Calculated properties

r2SCAN+U run on alpha-MoNiO4, at 300 K finished: median free path (heat carriers) = 45 nm, median speed (heat carriers) = 3.1 km/s, median lifetime (heat carriers) = 11 ps
r²SCAN run on monoclinic MgO10P2Ti2 (P21/c), at 600 K finished: median free path (heat carriers) = 11 nm, median speed (heat carriers) = 3.7 km/s, median lifetime (heat carriers) = 2.6 ps
r²SCAN run on tetragonal BaGe2P2 (P42mc), at 300 K finished: median free path (heat carriers) = 69 nm, median speed (heat carriers) = 2.6 km/s, median lifetime (heat carriers) = 28 ps
r2SCAN+U run on monoclinic BaCrO8P2 (C2/m), at 600 K finished: median free path (heat carriers) = 1.9 nm, median speed (heat carriers) = 2.7 km/s, median lifetime (heat carriers) = 0.78 ps
r2SCAN+U run on triclinic B2Co2O5 (P-1), at 600 K finished: median free path (heat carriers) = 14 nm, median speed (heat carriers) = 3.4 km/s, median lifetime (heat carriers) = 3.2 ps
r²SCAN run on tetragonal FNdSe (P4/nmm), at 600 K finished: median free path (heat carriers) = 7.6 nm, median speed (heat carriers) = 2.5 km/s, median lifetime (heat carriers) = 2.9 ps
r²SCAN run on monoclinic GdO8RbW2 (C2/c), at 600 K finished: median free path (heat carriers) = 6.9 nm, median speed (heat carriers) = 2.2 km/s, median lifetime (heat carriers) = 3.3 ps
r2SCAN+U+rVV10 run on trigonal Br2V (P-3m1), at 600 K finished: median free path (heat carriers) = 17 nm, median speed (heat carriers) = 2.1 km/s, median lifetime (heat carriers) = 6.7 ps
r2SCAN+U run on SrNi2(PO4)2 (P-1), at 300 K finished: median free path (heat carriers) = 24 nm, median speed (heat carriers) = 3.1 km/s, median lifetime (heat carriers) = 6.4 ps
r²SCAN run on β-Cu3Ti, at 600 K finished: median free path (heat carriers) = 6.1 nm, median speed (heat carriers) = 2.7 km/s, median lifetime (heat carriers) = 2.1 ps
r²SCAN run on Sr3YIrO6 (R-3c), at 600 K finished: median free path (heat carriers) = 11 nm, median speed (heat carriers) = 2.9 km/s, median lifetime (heat carriers) = 3.2 ps
r²SCAN run on monoclinic Cu2MgS3SeSi (Cm), at 600 K finished: median free path (heat carriers) = 62 nm, median speed (heat carriers) = 2.6 km/s, median lifetime (heat carriers) = 18 ps
r2SCAN+U run on rhombohedral Ba4Mn3O12Y (R-3m), at 300 K finished: median free path (heat carriers) = 7.4 nm, median speed (heat carriers) = 2.2 km/s, median lifetime (heat carriers) = 3.9 ps
r²SCAN run on trigonal Li14N6O3P2 (P-3), at 600 K finished: median free path (heat carriers) = 10 nm, median speed (heat carriers) = 5.5 km/s, median lifetime (heat carriers) = 1.7 ps
r²SCAN run on trigonal CaIrO6Sc (P-31c), at 300 K finished: median free path (heat carriers) = 31 nm, median speed (heat carriers) = 2.5 km/s, median lifetime (heat carriers) = 12 ps
r2SCAN+rVV10 run on monoclinic MnP2S6 (C2), at 300 K finished: median free path (heat carriers) = 71 nm, median speed (heat carriers) = 3.1 km/s, median lifetime (heat carriers) = 20 ps